First-principles data

Within r²SCAN+U+rVV10 shifted to the HSE06 gap, triclinic KSn2VF8 (space group P-1) is found to have an optical absorption edge at 1 μm⁻¹ (direct transitions only) of 3.58 eV, a calculated absorption onset energy minus bandgap of 0.13 eV, an optical absorption edge at 10 μm⁻¹ (direct transitions only) of 5.43 eV, a coefficient of direct absorption for 589 nm light of 0.00 per μm and a theoretical maximum power conversion efficiency of a 0.5 μm thick solar cell from direct absorption of 0.3 %. triclinic MnNi6Ir2 (space group P-1) was studied in r2SCAN meta-GGA, where its occupation n_3d per Mn atom equals 5.6, its Mn 3d-band center vs. EF (occupied states) equals -2.72 eV, its occupation n_3d per Ni atom equals 8.8, its Ni 3d-band center vs. EF (occupied states) equals -2.21 eV, its occupation n_5d per Ir atom equals 8.0 and its Ir 5d-band center vs. EF (occupied states) equals -3.67 eV. Within r2SCAN meta-GGA, orthorhombic La3Ru2Cu2Ge4 (space group Immm) is found to have an ε2 at 3 eV excluding the intraband (Drude) term of 12 and an ε2 at 5 eV excluding the intraband (Drude) term of 9.5. monoclinic Na2LiB5P2O14 (space group P21/m) was studied in r2SCAN meta-GGA, where its average net Bader charge per Na atom equals 0.91 e, its average net Bader charge per Li atom equals 0.91 e, its average net Bader charge per B atom equals 2.44 e, its average net Bader charge per P atom equals 3.89 e and its average net Bader charge per O atom equals -1.62 e. rhombohedral CsFe(CO3)2 (space group R-3) was studied in r²SCAN+U shifted to the HSE06 gap, where its refractive index in the long-wavelength limit equals 1.74, its optical permittivity ε_opt equals 3.02, its n(589 nm) equals 1.79, its zero-frequency electronic birefringence Δn(0) equals 0.201, its refractive-index anisotropy at 589 nm equals 0.228 and its Abbe no. equals 18. CsMnBi (space group P4/nmm) was studied in r²SCAN+rVV10, where its volume per atom equals 35.1 Å³ per atom. hexagonal YScPt (space group P-62m) was studied in r2SCAN meta-GGA, where its K0 equals 94 GPa. BaInAl (space group C2/m) was studied in r2SCAN meta-GGA, where its ε2 at 3 eV excluding the intraband (Drude) term equals 16 and its ε2 at 5 eV excluding the intraband (Drude) term equals 3.7.